Calculated properties

When Ag₃SiS₄ [No. 121] is calculated with anisotropic Eliashberg theory in PBEsol, the superconducting temperature by anisotropic Eliashberg theory is 4.0 K.
We ran r²SCAN on Pd₄PrSb₂(310) surface [No. 136] and found that its surface energy is 1.13 J/m².
We ran r²SCAN+U on CuCaF₄ [No. 140] and found that its strongest infrared line is 325 cm⁻¹, its strength of the strongest infrared line is 367 km/mol per formula unit, its strength per volume of all the infrared lines is 19.18 km/mol per Å³, its share of the strongest infrared line in the strength of all is 26 % and its highest vibration at Γ, without the longitudinal shift is 510 cm⁻¹.
When Ra2Al [C2/m] is calculated with optB86b-vdW, the volume is 48.5 Å³ per atom.
When GaLu₃O₆ [No. 148] (temperature: 300, mass of: Lu, mass: 30.7) is calculated with Boltzmann equation in r²SCAN, with Lu's mass set to 30.7, the mean lattice thermal conductivity at 300 K by the Boltzmann equation in r2SCAN, with one element's mass changed is 10.88 W/(m K), the lattice thermal conductivity in its best direction at 300 K by the Boltzmann equation in r2SCAN, with one element's mass changed is 11.10 W/(m K), the lattice thermal conductivity in its worst direction at 300 K by the Boltzmann equation in r2SCAN, with one element's mass changed is 10.44 W/(m K), the ratio of the best direction's lattice thermal conductivity to the worst's at 300 K by the Boltzmann equation in r2SCAN, with one element's mass changed is 1.06, the mean lattice thermal conductivity with one isotope of each element at 300 K by the Boltzmann equation in r2SCAN, with one element's mass changed is 10.91 W/(m K) and the mean width of the phonons, as a share of their frequency, at 300 K by the Boltzmann equation in r2SCAN, with one element's mass changed is 1.39 %.
When FeInB₂O₆ [No. 148] is calculated with r²SCAN+U, the formation energy is -2.28 eV per atom.
When aluminum (Al) is calculated with r²SCAN, the mean linear thermal expansion at 300 K in the full quasi-harmonic approximation by r2SCAN is 18.6 10⁻⁶/K and the share of the positive part of the expansion at 300 K that modes with a negative Grüneisen parameter cancel, by r2SCAN is 0.00 %. Experimentally, it has a linear thermal expansion coefficient of 23.8 10⁻⁶/K (mean value).
We ran r²SCAN on IrHo₆O₁₂ [No. 148] and found that its density is 9.07 g/cm³ and its energy above competing phases is -27 meV/atom.
When InMoTi₂ [No. 225] is calculated with r²SCAN, the net magnetic moment is 0.00 μB per atom.
When FeB-type CuLa is calculated with Meep, on r²SCAN, the wire-grid extinction ratio at 248 nm is 19.7 dB and the wire-grid transmittance at 248 nm is 45 %.
We ran r²SCAN on Zn₂Cu₁₀Ca(012) surface [No. 69] and found that its surface energy is 1.40 J/m².
We ran GGA-PBEsol on gamma-Nb4N3 [I4/mmm] and found that its formation energy is -1.17 eV per atom.
When the (100) surface of Ba2Si3O8 [P21/c] is calculated with r²SCAN+rVV10, the surface energy is 0.93 J/m².
When the (110) surface of Hf8C3N2 [C2/m] is calculated with r²SCAN, the work function is 3.39 eV.
When ordered Mg₀.₇₅Zn₀.₂₅O [No. 221] (temperature: 300) is calculated with HSE, the lattice thermal conductivity in its best direction at 300 K by the Boltzmann equation in HSE06 is 22.16 W/(m K), the mean lattice thermal conductivity with one isotope of each element at 300 K by the Boltzmann equation in HSE06 is 22.93 W/(m K), the share of the heat-carrying phonons' scattering that is by four-phonon collisions at 300 K by the Boltzmann equation in HSE06 is 8.1 %, the free path beyond which half of the heat is carried at 300 K by the Boltzmann equation in HSE06 is 139.7 nm, the lattice thermal conductivity along a at 300 K by the Boltzmann equation in HSE06 is 22.16 W/(m K) and the lattice thermal conductivity along b at 300 K by the Boltzmann equation in HSE06 is 22.16 W/(m K).
When CrLaTeO₆ [No. 163] is calculated with Boltzmann equation in r²SCAN (remark: without scattering by spins), the ratio of the best direction's lattice thermal conductivity to the worst's at 300 K by the Boltzmann equation in r2SCAN is 1.38, the lattice thermal conductivity in its worst direction at 300 K by the Boltzmann equation in r2SCAN is 6.16 W/(m K) and the mean lattice thermal conductivity in r2SCAN at 300 K is 7.74 W/(m K).
We ran r²SCAN on CsCl-type lithium aluminide and found that its bulk modulus is 45 GPa.
When Ti₃Sr₂O₈ [No. 12] is calculated with r²SCANh, the calculated band gap is 4.19 eV.
When SnPtSm [No. 189] is calculated with r²SCAN, the volume is 22.4 Å³ per atom.
We ran Boltzmann equation in PET-OMat, on a structure that the potential relaxed and DFT didn't on CdAgTlTe₃ [No. 8] (temperature: 300) (remark: without scattering by electrons) and found that its lattice thermal conductivity along b at 300 K by the Boltzmann equation in a learned potential is 1.86 W/(m K) and its lattice thermal conductivity along c at 300 K by the Boltzmann equation in a learned potential is 1.67 W/(m K).
When IrGeAs(101̄) surface [No. 14] is calculated with r²SCAN, the work function is 4.91 eV.
When YLa₂Sb₂ [No. 127] is calculated with GGA-PBEsol, the bulk modulus is 62 GPa.
We ran r²SCAN+rVV10 on In2AlAs3 [Imm2] and found that its net magnetic moment is 0.00 μB per atom.
When La₃SbO₇ [No. 63] is calculated with r²SCAN, the formation energy is -3.16 eV per atom.